Simulation summary

* protolytic elimination of HF from Ta(CH3O)3F2 + CH3OH to form Ta(CH3O)4F in the gas phase: ωB97M-V//ωB97X-D3(BJ) (remark: this method missed its lab check on transition metals' reaction enthalpies) ΔH of reaction at 298 K 30.5 kJ/mol, Δ_rG(100 °C, 1 bar) 40.0 kJ/mol, Δ_rG(200 °C, 1 bar) 42.8 kJ/mol, Δ_rG(300 °C, 1 bar) 45.4 kJ/mol, Δ_rG(400 °C, 1 bar) 48.0 kJ/mol
* protolytic elimination of HCl from WO2(NH2)Cl + NH3 to form WO2(NH2)2 in the gas phase: PW6B95-D3(BJ)//ωB97X-D3(BJ) (remark: the same calculation in ωB97M-V missed its lab check on transition metals' reaction enthalpies) ΔH of reaction at 298 K 55.6 kJ/mol